First-principles data

amorphous InGaZnO4, O atom (bonded to 1 In, 1 Ga and 1 Zn; 3.03 Å from the defect) at an O vacancy holding one H (charge +1; as H on metal; the missing O was bonded to 3 In and 1 Zn; nearest metals In at 2.1 Å, In at 2.3 Å, In at 2.4 Å, Zn at 2.4 Å and Zn at 3.0 Å) by LAK on r²SCAN geometries (remark: such values missed their lab check; a learned potential made the glass) → quadrupole coupling C_Q of ¹⁷O -3.93 MHz